DFT results

ZnTaN$_{2}$ (I4$_{1}$/amd) by PET-MAD-S 1.6 (machine-learned potential) -> K$_{0}$ 276 GPa
InGaAl4P2As4 (No. 8), +2% equibiaxial strain in (100) by r2SCAN (remark: without LO-TO splitting) -> highest phonon wavenumber at q = 0 (without LO–TO splitting) 412 cm⁻¹
Ta$_{2}$Mo$_{3}$VC$_{3}$ (P3m1) by PET-OMAD-S (machine-learned potential) -> arithmetic mean of the Voigt and Reuss shear moduli 106.3 GPa, E$_{Hill}$ 278.7 GPa, C11 421.5 GPa, C12 140.7 GPa, C13 163.5 GPa, C33 429.5 GPa
YBiCu2O4 (P-6m2), 2 + 2 superlattice by PBEsol -> mean atomic volume 16.0 Å³/atom
Cs$_{2}$La$_{2}$SSe$_{3}$ (P3m1), +1.5% biaxial strain in the (0001) plane by WC -> E$_{strained}$ − E$_{unstrained}$ 3.267 meV atom⁻¹, average of the two in-plane principal stresses (tension taken as positive) 1.021 GPa
Be$_{4}$SO$_{3}$ (Amm2) by r2SCAN -> electron effective mass m* 0.50 m_0
Cu$_{3}$Al (P6$_{3}$/mmc) by r2SCAN (remark: without LO-TO splitting) -> highest phonon wavenumber at q = 0 (without LO–TO splitting) 315 cm⁻¹
BaB$_{2}$SnO$_{6}$ (R$\bar{3}$), -1.5% biaxial strain in the (0001) plane, other dimensions held by PBEsol -> static ε$_{r}$ 10.8 [lab value: unstrained BaB2SnO6 (R-3): static permittivity = 8.5 (low-temperature cofired ceramic)]
RuCo$_{2}$Ga (Fm$\bar{3}$m) by PBEsol -> net magnetic moment μ 1.04 Bohr magnetons per atom
Ga$_{5}$PAs$_{4}$ (R3m) by HSE06 -> mean atomic volume 22.4 Å³/atom
PdSe$_{2}$F (C222$_{1}$), +1% uniaxial strain along [100] by HSE06 -> computed band gap 0.00 eV
WTiMo2Te8 (Pmm2, No. 25), pressure: 1 GPa by r2SCAN+rVV10 -> mean atomic volume 25.3 Å³/atom